First-principles data

At the r²SCAN level, TaPb2AlO6 [Pmm2] (lattice parameters set to ScPb2TaO6 values) (remark: doubtful) shows a mh* (harmonic average over directions) of 0.728 m₀.

According to PW91, BiSb3Zr4O14 [R-3m] has a mh* (harmonic average over directions) of 2.112 m₀.

At the PBE level, W2Ca3O9 [R-3c] shows a mh* (harmonic average over directions) of 5.138 m₀.

At the TASK level, monoclinic potassium chlorostannate (+0.8% (010) biaxial strain) (remark: doubtful) shows a mh* (harmonic average over directions) of 3.354 m₀.

At the BLYP level, VTaO5 [Pm] shows a mh* (harmonic average over directions) of 1.957 m₀.

According to PBE+D3, InAlO3 [R-3c] has a mh* (harmonic average over directions) of 1.826 m₀.

According to PBE, cubic strontium titanium trioxide [Pm-3m] (lattice parameters set to BaTiO3 values) (remark: doubtful) has a mh* (harmonic average over directions) of 1.246 m₀.

At the PBEsol level, ordered YSc0.5In0.5N2 [C2/m] shows a mh* (harmonic average over directions) of 0.682 m₀, a Hill-averaged shear modulus GH of 108.5 GPa and a Hill-averaged Young's modulus of 271.0 GPa.

At the PBEsol level, ordered CsPbBr1.5I1.5 [Cmmm] (+1.5% (010) biaxial strain, out-of-plane dimension fixed) shows a mh* (harmonic average over directions) of 0.164 m₀, an elastic strain energy of 2.992 meV/atom and a mean biaxial stress (tension positive) of 0.683 GPa.

At the PBE level, BiHfBaNaO6 [F-43m] (ε_[110] = -0.75%, uniaxial) (remark: doubtful) shows a mh* (harmonic average over directions) of 1.472 m₀.

At the PBEsol level, reidite (zirconium(IV) silicate) (+1% (100) biaxial strain) shows a mh* (harmonic average over directions) of 1.429 m₀, an elastic strain energy of 2.117 meV/atom and a mean biaxial stress (tension positive) of 3.755 GPa.

At the PBEsol level, ordered ScGa0.5Al0.5O3 [Cm] (remark: doubtful) shows a mh* (harmonic average over directions) of 1.799 m₀.